First-principles data

formula  symmetry  method  result
Pd9CoHf2  P4/mmm  PBEsol+SOC  N(E) within ~0.4 eV of E_F 0.705 states/eV per atom; highest spin magnetic moment among all atomic sites 2.119 μ_B; maximum absolute m_orb over all atomic sites 0.183 μ_B
Pt4WTi5  P4/mmm  MACE-MPA-0 (machine-learned potential)  elastic constant C44 57.94 GPa; ν_VRH 0.372; longitudinal sound speed in the polycrystalline material 4.434 km/s; polycrystalline shear wave velocity 2.000 km/s; Debye temperature (elastic) 266.9 K
U2Ni2In  P4/mbm  r²SCAN  net magnetization 0.78 μ_B/atom
Zn12W  Im-3  optB88-vdW  N(E) within ~0.4 eV of E_F 0.298 states/eV per atom